DFT results

formula, symmetry, theory, result
BaCaZnBi2, Cmc21, r2SCAN+rVV10 shifted to the HSE06 gap, refractive index at 589 nm (along a) 4.85; refractive index at 589 nm (along b) 4.51; refractive index at 589 nm (along c) 5.15
K3Bi2PuSe6, C2/m, r2SCAN+rVV10, formation energy -1.23 eV per atom
monoclinic KCu(HSeO3)2Cl, P2/c, r2SCAN+U, field gradient Vzz (K) -1.31 ×10²¹ V/m²; field gradient's asymmetry (K) 0.99; quadrupole coupling size (K) 1.92 MHz; highest NQR line (K) 1.10 MHz; field gradient Vzz (Cu) -17.8 ×10²¹ V/m²; field gradient's asymmetry (Cu) 0.60
orthorhombic MnSbSe2Br, Pnma, r2SCAN+rVV10 shifted to the HSE06 gap, theoretical onset above band gap 0.30 eV; onset of direct absorption at 10 per μm 2.64 eV; direct absorption at 589 nm 0.00 per μm; efficiency of an ideal solar cell 0.5 μm thick by direct absorption 13.0 %
Ca2SiO3(OH)2, Pbca, DFT-r2SCAN, mean Bader charge (Ca) 1.63 e; mean Bader charge (H) 0.60 e; mean Bader charge (Si) 3.30 e; mean Bader charge (O) -1.55 e
CoC34O4, R-3m, r2SCAN+rVV10, electron density of states mass 5.4 m_e; effective density of conduction states at 300 K 3.1e+20 per cm³; distance to the next conduction band 0.00 eV; hole mass 1.3 m_e; hole density of states mass 2.2 m_e; effective density of valence states at 300 K 8.3e+19 per cm³
pyrochlore Nd2Ru2O7, -, r2SCAN shifted to the HSE06 gap, direct absorption at 589 nm 16 per μm; efficiency of an ideal solar cell 0.5 μm thick by direct absorption 23.2 %
YRu, Pm-3m, DFT-r2SCAN, theoretical band gap 0.00 eV
tetragonal DyZrSb, I4/mmm, r2SCAN+rVV10, quadrupole coupling size (Sb) 29.3 MHz; highest NQR line (Sb) 8.78 MHz
monoclinic Re3HS4, C2/m, DFT-r2SCAN, mean Bader basin volume (Re) 13.7 Å³; mean Bader basin volume (H) 7.0 Å³; mean Bader basin volume (S) 26.1 Å³
cubic NbCoNi4, F-43m, DFT-r2SCAN, wavelength (dip in reflectance) 460 nm; reflectance (dip in reflectance) 56 %
pyrite-type RuS2, Pa-3, DFT-r2SCAN, bulk modulus 183 GPa
monoclinic Ba2As2O5, P2_1/c, DFT-r2SCAN, distance to the next valence band 0.00 eV
Ba2BiOsO6, R-3, r2SCAN shifted to the HSE06 gap, refractive index at 589 nm (across c) 2.60; refractive index at 589 nm (along c) 2.59
tetragonal Pd8Cu, I4/mmm, DFT-r2SCAN, resistivity times mean free path along worst axis 6.57 ×10⁻¹⁶ Ω m²; spin polarisation of current 1 %
hexagonal Hf6CoSn2, P-62m, DFT-r2SCAN, states at the Fermi level per eV per atom of its element (Hf 5d) 0.73; states at the Fermi level per eV per atom of its element (Co 3d) 0.63; states at the Fermi level per eV per atom of its element (Sn 5s) 0.010; states at the Fermi level per eV per atom of its element (Sn 5p) 0.15